Simulation summary

r2SCAN predicts that MoZr2TiSi8 (space group Amm2, orthorhombic) (sheared by +2.4% between the [100] and [001] axes) has a calculated band gap of 0.0 eV.